Formula  Space group  System  Method  Remark  Result
hydroxylated alpha-Al2O3 (0001) carrying 15.3 × 10¹⁴ bridging OH/cm²  -  band of the bend of OH bonded to two Al (the 3rd highest in wavenumber of 4 such; 2 modes per cell) at the reacting site before the step Ru(chd)(CO)3 → Ru(chd)(CO)2* + CO (chd = 1,3-cyclohexadiene), 1.4 nm² cell  rev-vdW-DF2  such values missed their lab check in r2SCAN+rVV10; less sure, as it couples to atoms that were held  intensity-weighted ⟨ν̃_harm⟩ 793 cm-1
amorphous 1:1:4 indium-gallium-zinc oxide  -  O atom (neighbours Zn at 1.89 Å (which has 3 O), Zn at 1.95 Å (4 O), Zn at 1.99 Å (4 O), Zn at 2.19 Å (4 O); 2.89 Å from the defect) at an O vacancy with one H 2.2 Å away (charge 0; as H on metal; the missing O was bonded to 4 Zn; the metals nearest to the vacant site are Zn at 1.5 Å, Zn at 2.3 Å, Zn at 2.9 Å, Zn at 3.1 Å and Zn at 3.2 Å)  LAK on r²SCAN geometries  a learned potential made the glass; it may ionize in a larger cell; this form is never the stable one in HSE06  s contribution to the local spin moment in the PAW sphere 0.005 electrons; atomic p spin population (PAW sphere) 0.043 electrons
amorphous Ga-Zn oxide (Ga:Zn = 2:1)  -  O atom (neighbours Ga at 1.83 Å (which has 3 O), Ga at 1.98 Å (5 O), Ga at 2.07 Å (5 O); 2.87 Å from the defect) at an O vacancy (charge 0; the missing O was bonded to 2 Ga and 1 Zn; nearest metals Ga at 1.5 Å, Ga at 1.6 Å, Zn at 1.6 Å, Zn at 3.7 Å and Ga at 3.8 Å)  r2SCAN meta-GGA  not checked against measurements; a learned potential made the glass; with the core hole its sign may differ  initial-state ΔBE(O 1s) vs. the O mean in the defect-free film -0.51 eV; initial-state contribution to the O 1s binding energy shift, referenced to the same atom with no defect present -0.16 eV
amorphous Ga2O3  -  O atom (bonded to 3 Ga; 3.89 Å from the defect) at an O vacancy (charge +2; the missing O was bonded to 4 Ga; nearest metals Ga at 2.1 Å, Ga at 2.2 Å, Ga at 2.3 Å, Ga at 2.5 Å and Ga at 3.4 Å)  HSE06 on r²SCAN geometries  such values missed their lab check; a learned potential made the glass  C_Q (e²qQ/h) of ¹⁷O 4.63 MHz
Nb  Im-3m  interstitial Ir (Ir_i) diffusion  PBEsol on r²SCAN geometries  the same calculation in r2SCAN missed its lab check  highest saddle-point energy relative to the substitutional solute 4.14 eV
aqueous-phase Ge–O bond scission in the cluster model Ge(GeH3)2(OH)–OGeH3 of native GeOx, etchant HF2⁻  -  3 further explicit waters, etchant at 1 mol/L, associative path  ωB97M-V/SMD//B3LYP-D4  this method missed its lab check; no saddle was found, so a constrained structure stands in for it  electronic energy change from the isolated reactants to transition state 2 (Ge-O bond dissociation) -32.1 kJ/mol
dissociation of adsorbed Co(CH2CHCH2)(CO)3 into adsorbed Co(CH2CHCH)(CO)3 and H on the Cl-covered, Si-terminated CoSi2(111) surface (8.1 Cl nm⁻²)  -  1.49 nm² cell  optB88-vdW//rev-vdW-DF2  the same calculation in rev-vdW-DF2 missed its lab check on clean surfaces' barriers; the barrier may be too high, as the path starts above the reactants' lowest state; the layer rearranges into a higher form than its reference, and a lower one may exist; it binds differently on the clean surface  transition-state energy relative to that on the clean surface, both referenced to the gas phase 1.87 eV
bond-breaking step CH3OH* → CH3* + OH* on Ru(0001) with a pre-adsorbed PhEt layer of 1.3 nm⁻²  -  1.59 nm² cell, PhEt: ethylbenzene  harmonic transition-state theory on RPBE//rev-vdW-DF2  only an estimate, as no saddle converged  log10 of the rate constant of the forward reaction in s⁻¹ at 200 °C -1.6; log10 of the rate constant of the forward reaction in s⁻¹ at 300 °C 0.7; log10 of the rate constant of the forward reaction in s⁻¹ at 400 °C 2.4; 300 °C reverse rate constant per site at unit coverages, log10(k/s⁻¹) -3.8; log10(sr) at 300 °C, with sr the reactive sticking coefficient without blocking by the layer -16.0
Mo(110)-(2×1) with 0.5 ML of O in threefold hollow sites  -  F atom (bonded to C, and to Mo of the surface) of intact adsorbed CF2, coverage 0.89 per nm²  PBEsol ΔSCF on r²SCAN+rVV10 geometries  its lab check passed, but had no case like this  F 1s BE (vs. EF, one-point calibration to experiment) 685.48 eV
gaseous TiCl2(NEt2)  -  name: dichloro(diethylamido)titanium  binary-encounter-Bethe (BEB) theory on G0W0 levels//ωB97X-D3(BJ)  not checked against measurements  total ionization cross section at an incident electron energy of 10 eV 0.170 Å²; total ionization cross section at an incident electron energy of 12 eV 0.732 Å²; total ionization cross section at an incident electron energy of 15 eV 3.54 Å²; total ionization cross section at an incident electron energy of 20 eV 9.17 Å²; total ionization cross section at an incident electron energy of 30 eV 17.0 Å²; total ionization cross section at an incident electron energy of 50 eV 23.2 Å²
amorphous 3:2:1 indium-gallium-zinc oxide  -  O atom (neighbours Ga at 1.86 Å (which has 5 O), In at 2.10 Å (6 O), In at 2.12 Å (6 O)), defect-free, quenched sample 7, 1 eV broadening, energy scale calibrated to ZnO's measured peak  r²SCAN with a full core hole  not checked against measurements; a learned potential made the glass  O K-edge σ_abs at peak 1 of 3 0.88 Mb; oxygen K-edge photoabsorption cross section at peak 2 of 3 0.93 Mb; σ_peak (O K-edge XAS, peak 3 of 3) 0.70 Mb
amorphous HfO2/amorphous In3GaZn2O8 heterostructure  -  O atom (bonded to 3 Hf at 2.04 to 2.16 Å; 6.0 Å into the amorphous HfO2 from the interface) in a stack  r²SCAN ΔSCF on HSE06 geometries  atoms' shifts narrowly missed their lab check; one small model of the interface  O 1s CLS vs. mean BE inside a-HfO2 -0.37 eV